First-principles data

r2SCAN+rVV10 and r2SCAN run on AgP3Se6 (C2, No. 5) finished: elastic stiffness constant C44 = 8.2 GPa, elastic stiffness constant C55 = 5.3 GPa, elastic stiffness constant C66 = 15.1 GPa, elastic stiffness constant C15 = 1.4 GPa, elastic stiffness constant C25 = -2.6 GPa, elastic stiffness constant C35 = -0.2 GPa
r2SCAN+rVV10 and r2SCAN run on Bi2Te3 (R3m) finished: elastic stiffness constant C11 = 58.2 GPa, elastic stiffness constant C12 = 21.5 GPa, elastic stiffness constant C13 = 17.1 GPa, elastic stiffness constant C33 = 36.2 GPa, elastic stiffness constant C44 = 14.8 GPa, elastic stiffness constant C14 = 3.3 GPa
r2SCAN meta-GGA run on CaLaGa3OS6 (P21, No. 4) finished: elastic stiffness constant C44 = 30.9 GPa, elastic stiffness constant C55 = 27.5 GPa, elastic stiffness constant C66 = 27.7 GPa, elastic stiffness constant C15 = 3.3 GPa, elastic stiffness constant C25 = 0.8 GPa, elastic stiffness constant C35 = 2.0 GPa
r2SCAN+rVV10 and r2SCAN run on ordered GaSb0.5P0.5 (P-4m2, No. 115) finished: elastic stiffness constant C11 = 136 GPa, elastic stiffness constant C12 = 22.9 GPa, elastic stiffness constant C13 = 48.6 GPa, elastic stiffness constant C33 = 113 GPa, elastic stiffness constant C44 = 53.2 GPa, elastic stiffness constant C66 = 30.8 GPa
r2SCAN meta-GGA run on Cu2ZnSnS4 (P-42c) finished: elastic stiffness constant C11 = 103 GPa, elastic stiffness constant C12 = 64.4 GPa, elastic stiffness constant C13 = 64.8 GPa, elastic stiffness constant C33 = 104 GPa, elastic stiffness constant C44 = 45.2 GPa, elastic stiffness constant C66 = 44.4 GPa
r2SCAN meta-GGA run on Ag2ZnSiO4 (Pc, No. 7) finished: elastic stiffness constant C46 = -1.5 GPa
r2SCAN meta-GGA run on Zr2Pd2GaBi (I-42d, No. 122) finished: elastic stiffness constant C11 = 179 GPa, elastic stiffness constant C12 = 95.2 GPa, elastic stiffness constant C13 = 93.2 GPa, elastic stiffness constant C33 = 178 GPa, elastic stiffness constant C44 = 62.1 GPa, elastic stiffness constant C66 = 62.3 GPa
r2SCAN+rVV10 and r2SCAN run on CH5FO4PSc (P212121, No. 19) finished: elastic stiffness constant C11 = 74.3 GPa, elastic stiffness constant C12 = -1.2 GPa, elastic stiffness constant C13 = -15.9 GPa, elastic stiffness constant C22 = 61.4 GPa, elastic stiffness constant C23 = 31.7 GPa, elastic stiffness constant C33 = 56.8 GPa